Computed values

Nb2Ni3Si [P63/mmc] was studied in r²SCAN, where its elongation of the equilibrium crystal shape equals 1, its flatness of the Wulff construction equals 1, its mean surface energy of the equilibrium morphology equals 2.57 J m-2, its E$_{form}$ (5 nm NP) equals -0.248 eV atom⁻¹ and its equilibrium crystal shape (ECS) sphericity Ψ equals 0.98.
Within HSE06, rock-salt LaP [Fm-3m] is found to have a computed band gap of 0.12 eV.
The (10-1) face of InTe$_5$ [Cm] was studied in r2SCAN+rVV10, where its surface energy equals 0.36 J m-2.
The (10-14) face of HfTaC$_2$ [R-3m] was studied in RPBE, where its RPBE molecular adsorption energy of H$_2$O equals -0.42 eV.